Calculated properties

* Y2In3BN6 in Cm, monoclinic: PET-OMat-S (machine-learned potential) formation enthalpy -0.5 eV/atom
* Co3Ni2Ge2Si3 in Cmmm: DFT-LDA (remark: doubtful: it includes the strain energy of another functional's geometry) formation enthalpy -0.4 eV/atom